Formula & Space group & experimental value & Theory & Heat of formation [eV atom⁻¹] \\
\hline
beta-beryllium iodide & - & BeI2 (phase not stated): formation enthalpy = -192.5 kJ/mol, or -0.665 eV/atom (298.15 K) & GGA-PBEsol & -0.56 \\
reedmergnerite (NaSi₃BO₈) & - & - & r2SCAN0 & -2.93 \\
CeCo₃B₂ & P6/mmm, no. 191 & - & GGA-PBEsol & -0.54 \\
BiVO₂(SeO₃)₂ & P2₁/c, no. 14 & - & r²SCAN & -1.44 \\